According to r2SCAN with a full core hole, the mean spectrum of 32 random O atoms in amorphous InGaZnO4 (cooled at 3 K/ps) (defect-free, 1 eV broadening, energy scale calibrated to ZnO's measured peak) (remark: such values missed their lab check; a learned potential made the glass) has an onset of the O K-edge absorption (where the cross-section reaches 0.25 Mb) of 532.12 eV, a centroid of the O K-edge absorption (over 528 to 548 eV) of 538.52 eV and a peak energy of the O K-edge absorption (the only peak) of 534.4 eV.
According to PBEsol + transition-state theory with r2SCAN vibrations, a single Rh adatom on the Si-terminated surface of the MnP-type RhSi(011) slab (ideal cut, lowest-energy termination) (remark: the same calculation in r2SCAN missed its lab check on pure metals' adatoms) has a log10 of the defect's own diffusion coefficient in cm²/s at 300 °C (along [100]) of -16.2, a log10 of the surface mass-transport diffusivity δD in cm³/s at 100 °C (along [100], stoichiometric crystal) of -50.2, a log10 of the surface mass-transport diffusivity δD in cm³/s at 300 °C (along [100], stoichiometric crystal) of -35.9 and a log10 of the surface mass-transport diffusivity δD in cm³/s at 400 °C (along [100], stoichiometric crystal) of -31.9.
At the r2SCAN+rVV10 level, the etch step *CoCl + *Cl → CoCl2(g) (the Co is an adatom, and takes Cl from the terrace) on Co(0001) with 7.1 Cl/nm² on the terrace (0.84 nm² cell) shows a Bader charge of the reacting Cl atom at the transition state of -0.54 e.
According to HSE, A15 V<sub>3</sub>Ir (r2SCAN structure) has a ballistic conductance per area (across the (001) plane) of 0.459 ×10¹⁵ S/m², a ballistic conductance per area (across the (110) plane) of 0.471 ×10¹⁵ S/m² and a ballistic conductance per area (across the (111) plane) of 0.485 ×10¹⁵ S/m².
At the r2SCAN+SOC + Boltzmann transport with a constant relaxation time level, L12 Pt3Ag (Pm-3m) (r2SCAN structure) (remark: the same calculation in r2SCAN missed its lab check on Hall coefficients for a constant mean free path) shows an ordinary weak-field Hall coefficient at 295 K (negative if electron-like) of -0.650 ×10⁻¹⁰ m³/C.
According to r2SCAN+rVV10, (cyclopentadienyl)tris(dimethylamido)hafnium adsorbed on a full inhibitor layer of ethanol (bound by EtOH → C2H5O* + ½ H2; 5.7 per nm²) on bare Ru(0001) (1.57 nm² cell) (remark: not checked against measurements) has a molecular adsorption energy (negative if bound) of -0.64 eV.
According to PBE0-D3(BJ)//ωB97X-D3(BJ), the gas-phase dissociative electron attachment e⁻ + SnH2(PMe3) → SnH2⁻ + PMe3 (remark: not checked against measurements) has a thermochemical threshold energy at 0 K of 0.07 eV.
According to r2SCAN+rVV10//rev-vdW-DF2, surface decomposition of WOF<sub>4</sub>* to WOF<sub>3</sub>* + F* on the Si termination of tetragonal-phase WSi<sub>2</sub>(112) (remark: this method puts whole depositions too far uphill) has a reaction energy (each species adsorbed separately) of -2.79 eV.
At the r²SCAN level, interstitial H<sub>2</sub> in amorphous Ga-Zn-O (Ga:Zn = 2:1) (mean over sites beside voids, Fermi level at the conduction band minimum, against H2 gas) (remark: a learned potential made the glass; not checked against measurements) shows a formation energy (charge 0, where H2 stays whole) of 0.04 eV.
At the r2SCAN+rVV10 level, an unsupported 8-cation-layer (011) slab cleaved from ferroelectric o-HfO<sub>2</sub> (Pca21) (polar axis c, at +1.5% biaxial strain, bare) (remark: not checked against measurements; it may have no barrier to the lower form; only metastable) shows an effective coordination number in cation layer 1 (counted from the polarization's positive face) of 5.3, an effective coordination number in cation layer 2 (counted from the polarization's positive face) of 6.6, an effective coordination number in cation layer 3 (counted from the polarization's positive face) of 6.0, an effective coordination number in cation layer 4 (counted from the polarization's positive face) of 6.1, an effective coordination number in cation layer 5 (counted from the polarization's positive face) of 6.5 and an effective coordination number in cation layer 6 (counted from the polarization's positive face) of 6.7.
At the B2GP-PLYP-D3(BJ)//ωB97X-D3(BJ) level, dissociative electron capture by gaseous TeH(SiH<sub>3</sub>) to give Te(SiH<sub>3</sub>)⁻ and atomic hydrogen (remark: not checked against measurements) shows a thermochemical threshold energy at 0 K of 0.32 eV.
At the r2SCAN+rVV10 level, the etch step (*Si)3SiBr + HF(g) → (*Si)3SiF + HBr(g) (HF replacing Br) on Si(111):Br (1 Br per top Si) (1.15 nm² cell) shows a length of the new Si-F bond in the product of 1.61 Å.